Computed values

Formula  Symmetry  Case  Functional  Result
La₄N₂S₃  C2/c  for T = 300 K  r2SCAN meta-GGA  cubic force at classical thermal amplitudes (% of harmonic) 15; four-phonon percentage of the total scattering rate of heat-carrying phonons 13; percentage of κ_lat carried by phonon coherences 14
Ag₂CuAsSe₄  I4̄  electrons  HSE06 + SOC  thermopower S with 1e+18 carriers/cm³ at 600 K -298 μV K⁻¹; thermopower S with 1e+19 carriers/cm³ at 600 K -167 μV K⁻¹; thermopower S with 1e+20 carriers/cm³ at 600 K -121 μV K⁻¹
SrGeOS₂  P2₁2₁2₁  -  r2SCAN meta-GGA  maximum longitudinal piezoelectric modulus e 0.13 C/m²; maximum longitudinal piezoelectric strain coefficient 2.8 pC/N; highest shear-mode piezoelectric charge coefficient 7.3 pC/N; magnitude of the hydrostatic piezoelectric coefficient d_h 0.0 pC/N; highest longitudinal piezoelectric coefficient g 33.6 mV m/N; square of the maximum thickness-mode electromechanical coupling factor 0.3 %
KZn₂(BO₃)Cl₂  R32  holes  r2SCAN + SOC  thermopower S with 1e+18 carriers/cm³ at 600 K 736 μV K⁻¹; thermopower S with 1e+19 carriers/cm³ at 600 K 538 μV K⁻¹; thermopower S with 1e+20 carriers/cm³ at 600 K 339 μV K⁻¹; thermopower S with 1e+21 carriers/cm³ at 600 K 143 μV K⁻¹